Compound & Symmetry & Theory & Lowest optical-branch frequency at the BZ center (negative for an imaginary mode) [cm^-1] & Orientation-averaged phonon thermal conductivity at 300 K [W/mK] & Lattice thermal conductivity perpendicular to the c axis at 300 K [W/mK] & c-axis κ$_{lat}$ at 300 K [W/mK] & Isotropic average of the lattice thermal conductivity tensor at 300 K in the absence of isotopic disorder [W/mK] \\
\hline
ordered Ga$_{0.5}$In$_{0.5}$N & P-4m2 & DFT (PBEsol) & 146.0 & 94.04 & 102.5 & 77.13 & 100.9 \\